Compound & Space group & Method & Result \\
\hline
Nb5In3 & Cmmm & PET-OMat-S (machine-learned potential) & polycrystalline shear modulus in the Voigt-Reuss-Hill approximation 53.00 GPa; Hill Young's modulus E_H 140.6 GPa; Poisson's ratio (Voigt–Reuss–Hill average) 0.327; polycrystalline longitudinal sound velocity 4.878 km s⁻¹; transverse elastic wave velocity in the polycrystal 2.476 km s⁻¹; Debye characteristic temperature from elastic data 307.4 K \\
Sn2GePb5 & P3m1 & DFT-HSE06 & polycrystalline shear modulus in the Voigt-Reuss-Hill approximation 15.75 GPa; Hill Young's modulus E_H 41.06 GPa; elastic stiffness c11 56.30 GPa; elastic stiffness c12 25.11 GPa; elastic stiffness c13 22.26 GPa; elastic stiffness c33 61.71 GPa \\
In3Ga2Al2Sb7 & I-4m2 & PET-MAD-S 1.6+D3(BJ) (machine-learned potential) & polycrystalline shear modulus in the Voigt-Reuss-Hill approximation 23.97 GPa; Hill Young's modulus E_H 61.64 GPa; elastic stiffness c11 84.76 GPa; elastic stiffness c12 21.10 GPa; elastic stiffness c13 37.50 GPa; elastic stiffness c33 69.28 GPa \\
Al2Ga2Sb3P & Cmm2 & DFT-PBEsol & polycrystalline shear modulus in the Voigt-Reuss-Hill approximation 33.07 GPa; Hill Young's modulus E_H 83.51 GPa; frequency of the highest optical mode at Γ in the computed cell 372.4 cm^-1; mixing enthalpy with respect to P4̄3m Ga₄Sb₃P and P4̄3m Al₄Sb₃P 3.622 meV per atom; Poisson's ratio (Voigt–Reuss–Hill average) 0.263; theoretical Vickers hardness (H_v, empirical model) 4.994 GPa \\
K2Ag2ThS4 & C2/m & SevenNet-l3i5 (machine-learned potential) & polycrystalline shear modulus in the Voigt-Reuss-Hill approximation 13.26 GPa; Hill Young's modulus E_H 34.83 GPa; Poisson's ratio (Voigt–Reuss–Hill average) 0.313; polycrystalline longitudinal sound velocity 3.220 km s⁻¹; transverse elastic wave velocity in the polycrystal 1.680 km s⁻¹; Debye characteristic temperature from elastic data 189.7 K \\
Mg₂ZrTaN₄ (magnesium zirconium tantalum nitride) & P2/m & SevenNet-0 (machine-learned potential) & polycrystalline shear modulus in the Voigt-Reuss-Hill approximation 90.57 GPa; Hill Young's modulus E_H 236.0 GPa; Poisson's ratio (Voigt–Reuss–Hill average) 0.303; polycrystalline longitudinal sound velocity 6.749 km s⁻¹; transverse elastic wave velocity in the polycrystal 3.590 km s⁻¹; Debye characteristic temperature from elastic data 534.9 K \\
Hf2Nb4CN5 & P3m1 & PET-MAD-S 1.6 (machine-learned potential) & polycrystalline shear modulus in the Voigt-Reuss-Hill approximation 113.3 GPa; Hill Young's modulus E_H 294.0 GPa; elastic stiffness c11 384.1 GPa; elastic stiffness c12 150.6 GPa; elastic stiffness c13 187.7 GPa; elastic stiffness c33 355.8 GPa \\
Ca₂O₅I & C2 & SevenNet-0 (machine-learned potential) & polycrystalline shear modulus in the Voigt-Reuss-Hill approximation 26.71 GPa; Hill Young's modulus E_H 70.39 GPa; Poisson's ratio (Voigt–Reuss–Hill average) 0.318; polycrystalline longitudinal sound velocity 5.259 km s⁻¹; transverse elastic wave velocity in the polycrystal 2.718 km s⁻¹; Debye characteristic temperature from elastic data 356.0 K \\